## K₄LiBi₁₁Fe₁₂O₃₈ (space group F4̄3m)
r2SCAN+rVV10 results
volume: 14.4 Å³/atom

## BaV₄O₆ (space group P4/mmm), (210) facet
DFT-r2SCAN results
surface energy per unit area: 1.44 J/m²

## Be₁₉SiO₂N₁₀ (space group P6₃/mmc), element: Be, temperature: 1200, vacancies: 2
PET-MAD, by classical dynamics results
log₁₀ Dtr of Be (or upper bound) at 1200 K for a vacancy fraction of 2% on its sublattice (universal-potential MD): -6.92 cm²/s
activation energy for Be diffusion with 2% Be vacancies from MD with a universal potential: 0.94 eV

## CoNi₃Ge₂ (space group P2₁/m)
DFT-r2SCAN results
crystal density: 9.18 g/cc
formation energy with respect to competing phases: 42 meV/atom
energy of cohesion: 4.59 eV per atom
electronic density of states at the Fermi level N(EF): 0.42 per eV per atom